{"formula": "solid Ni(C12H28NP2STe)2 (C12H28NP2STe has SMILES CC(C)P(=S)(N=P([Te-])(C(C)C)C(C)C)C(C)C)", "case": "molecular crystal in the P-1 structure, primitive cell of 1 formula unit", "xc": "rev-vdW-DF2", "mean Ni–S bond distance [Å]": 2.210, "mean Ni–Te bond distance [Å]": 2.509, "minimum intermolecular C–H distance [Å]": 2.67, "closest intermolecular H···H contact [Å]": 2.22, "minimum intermolecular S–H distance [Å]": 2.96}